{"compound": "AuAg8In2Sb", "space_group": "No. 38", "system": "-1.6% biaxial strain in the (001) plane", "method": "PBE", "calculated energy gap [eV]": 0.00}
{"compound": "Mg2Tl3As3", "space_group": "No. 99", "method": "PBEsol", "volume per atom [A^3/atom]": 22.9}
{"compound": "NiSi", "space_group": "Pmmn", "system": "+3.6% biaxial strain in the (001) plane", "method": "LDA (VWN)", "electronic DOS in a window of about ±0.2 eV centered on the Fermi energy [states/eV per atom]": 0.305, "⟨vF⟩ [10⁵ m/s]": 5.513}
{"compound": "LiInBr2", "space_group": "P4/mmm", "method": "PBE", "volume per atom [A^3/atom]": 27.0}
{"compound": "CdMnO2", "space_group": "No. 166", "method": "LDA", "net spin moment [μB/atom]": 1.24}
{"compound": "PbTiO3", "space_group": "Amm2", "method": "PBEsol", "relative energy E_rel (reference: Pm-3m structure) [meV atom⁻¹]": -10.64}
{"compound": "Al5NP4", "space_group": "No. 44", "system": "+1.6% uniaxial strain along [010]", "method": "PBE", "volume per atom [A^3/atom]": 18.5}
{"compound": "ordered ZnSn0.5Ge0.5O3", "space_group": "No. 146", "system": "+1% uniaxial strain along [0001]", "method": "rigid-ion Morse (force field)", "strain energy per atom [meV atom⁻¹]": 0.743, "uniaxial stress (+ tensile, − compressive) [GPa]": 2.272}